DFT results

HfO2 (space group Pca21), In on Hf's site, charge -2, spin 1/2, about C1 symmetry, nucleus: O with 3 Hf at 2.08 to 2.17 Å, 2.53 Å from the atom with the most spin
functional: HSE
remark: this charge is never the stable one; the electron may be partly the host's own
¹⁷O A-tensor eigenvalue of smallest magnitude: -52.6 MHz
¹⁷O principal hyperfine coupling constant (middle by magnitude): -53.0 MHz
largest-magnitude principal value of the ¹⁷O hyperfine tensor: -67.4 MHz
core-polarisation term of the isotropic ¹⁷O HFCC: 2.81 MHz

alpha-Al₂O₃ (space group R3̄c, #167), C–Zn defect pair (C_Al–Zn_Al), charge +1, spin 1/2, about C1 symmetry, nucleus: O with 4 Al at 1.87 to 2.02 Å, 2.53 Å from the atom with the most spin
functional: HSE
¹⁷O A-tensor eigenvalue of smallest magnitude: 1.42 MHz
¹⁷O principal hyperfine coupling constant (middle by magnitude): 1.50 MHz
largest-magnitude principal value of the ¹⁷O hyperfine tensor: -43.7 MHz
core-polarisation term of the isotropic ¹⁷O HFCC: 12.4 MHz